Computed values

| Compound | Space group | Theory | Modulus of rigidity (G) [GPa] | Modulus of elasticity [GPa] | Poisson's ratio (μ) | Density ρ [g cm⁻³] | Hydrostatic bulk modulus [GPa] | Universal anisotropic index | expt. |
|---|---|---|---|---|---|---|---|---|---|
| trigonal Bi2Ge2S5 | P-3m1 | r²SCAN+rVV10 | 27.1 | 67.0 | 0.24 | 5.75 | 39.4 | 1.2 | - |
| Ni2InSe3 | P-3m1 | DFT (r2SCAN) | 31.8 | 81.7 | 0.28 | 6.82 | 62.5 | 0.61 | - |
| rhombohedral ZrTiN2 | R-3m | DFT (r2SCAN) | 167 | 415 | 0.24 | 6.43 | 270 | 0.22 | - |
| triclinic Ti2Nb3Pd | P-1 | DFT (r2SCAN) | 47.1 | 128 | 0.36 | 7.85 | 151 | 0.06 | - |
| tetragonal ZnSO4 | I-4 | DFT (r2SCAN) | 10.0 | 25.5 | 0.27 | 2.99 | 17.6 | 1.4 | ZnSO4 (zinkosite, Pnma): density 3.883 g/cm³ (298 K) |
| tetragonal Sc2Rh4InAl | P4/mmm | DFT (r2SCAN) | 87.6 | 225 | 0.28 | 8.58 | 172 | 0.02 | - |
| orthorhombic NdCuGe2 | Cmcm | DFT (r2SCAN) | 46.5 | 120 | 0.29 | 7.61 | 92.7 | 0.27 | - |
| tetragonal HfZrIr4Zn2 | P4/mmm | DFT (r2SCAN) | 92.2 | 243 | 0.32 | 15.6 | 225 | 0.57 | - |
| Ag3GeSe2S2 | C2 | DFT (r2SCAN) | 12.0 | 33.5 | 0.40 | 5.36 | 56.5 | 1.4 | - |
| Tl2Pt5S6 | P21/c | DFT (r2SCAN) | 23.4 | 63.4 | 0.35 | 9.58 | 71.0 | 1.6 | - |
| monoclinic CaCrSiO5 | C2/c | r²SCAN+U | 76.3 | 194 | 0.27 | 3.77 | 141 | 1.7 | - |
| orthorhombic MnAsO4 | Cmmm | r²SCAN+U | 94.1 | 238 | 0.27 | 5.31 | 140 | 3.7 | - |